DFT results

Gold substituting for indium in ZB InAs (uncharged, 2 unpaired e⁻) was studied in r²SCAN + T-matrix and Boltzmann transport (remark: this method missed its lab check; leaves out scattering by the defect's spin or reorientation; the host's gap nearly or wholly closes in this functional; sensitive to a small gap between the defect's levels), where its defect concentration at which κ_latt(300 K) is 10% below its defect-free value equals 1.7e+18 per cm³ and its defect concentration at which κ_latt(300 K) is 50% below its defect-free value equals 4.2e+19 per cm³.
Within PBEsol (partly with r²SCAN force constants) + T-matrix and Boltzmann transport, In on Zn's site in zinc-blende ZnSe (F-43m) (charge +1, no free-carrier scattering) (remark: the same calculation in r2SCAN missed its lab check on dopants that give free carriers; the defect's scattering is probably a little low) is found to have a defect concentration at which κ_latt(300 K) is 10% below its defect-free value of 7.9e+19 per cm³.
The aluminum interstitial in monoclinic Ga₂O₃ (defects of charge +3, no scattering by free electrons or holes, mean over crystal directions) was studied in PBEsol (partly with r²SCAN force constants) + T-matrix and Boltzmann transport (remark: the same calculation in r2SCAN missed its lab check on dopants that give free carriers; the defect's scattering is probably a little low), where its defect concentration at which κ_latt(300 K) is 10% below its defect-free value equals 1.7e+19 per cm³ and its defect concentration at which κ_latt(300 K) is 50% below its defect-free value equals 2.8e+20 per cm³.
Chromium substituting for gallium in 3C-GaP (charge state -1, 4 unpaired electrons, free-carrier scattering neglected) was studied in HSE06 (partly with r²SCAN force constants) + T-matrix and Boltzmann transport (remark: the same calculation in r2SCAN missed its lab check on dopants that give free carriers; the defect's scattering is probably a little low; leaves out scattering by the defect's spin or reorientation; rough, as its electronic state depends on the k-points), where its defect concentration at which κ_latt(300 K) is 10% below its defect-free value equals 7.2e+17 per cm³ and its defect concentration at which κ_latt(300 K) is 50% below its defect-free value equals 1.5e+19 per cm³.
Interstitial Ni in wurtzite ZnO (P63mc) (charge +2, 2 unpaired electrons, no free-carrier scattering, averaged over directions) was studied in r²SCAN + T-matrix and Boltzmann transport (remark: this method missed its lab check on dopants that give free carriers; the defect's scattering is probably a little low; leaves out scattering by the defect's spin or reorientation), where its defect concentration at which κ_latt(300 K) is 10% below its defect-free value equals 1.2e+19 per cm³ and its defect concentration at which κ_latt(300 K) is 50% below its defect-free value equals 1.7e+20 per cm³.
W on Al's site in wurtzite AlN (P63mc) (charge +2, 1 unpaired electron, no free-carrier scattering, averaged over directions) was studied in PBEsol (partly with r²SCAN force constants) + T-matrix and Boltzmann transport (remark: the same calculation in r2SCAN missed its lab check on dopants that give free carriers; the defect's scattering is probably a little low; leaves out scattering by the defect's spin or reorientation; from a small supercell, whose images affect the defect strongly; the force constants are rough; sensitive to a small gap between the defect's levels), where its defect concentration at which κ_latt(300 K) is 10% below its defect-free value equals 1.3e+18 per cm³ and its defect concentration at which κ_latt(300 K) is 50% below its defect-free value equals 2.7e+19 per cm³.
Magnesium substituting for silicon in zinc-blende Ge₀.₅Si₀.₅ (No. 216) (ordered structure, neutral charge state, 2 unpaired electrons) was studied in PBEsol (partly with r²SCAN force constants) + T-matrix and Boltzmann transport (remark: the same calculation in r2SCAN missed its lab check; leaves out scattering by the defect's spin or reorientation; the change in the bonds probably reaches beyond the atoms calculated; rough, as its electronic state depends on the k-points; the real, disordered material conducts heat much less well), where its defect concentration at which κ_latt(300 K) is 10% below its defect-free value equals 1.6e+18 per cm³ and its defect concentration at which κ_latt(300 K) is 50% below its defect-free value equals 3.5e+19 per cm³.
The copper interstitial in cubic GaSb (q = +1, no scattering by free electrons or holes) was studied in PBEsol (partly with r²SCAN force constants) + T-matrix and Boltzmann transport (remark: the same calculation in r2SCAN missed its lab check on dopants that give free carriers; the defect's scattering is probably a little low; the host's gap nearly or wholly closes in this functional), where its defect concentration at which κ_latt(300 K) is 10% below its defect-free value equals 1.2e+19 per cm³ and its defect concentration at which κ_latt(300 K) is 50% below its defect-free value equals 2.2e+20 per cm³.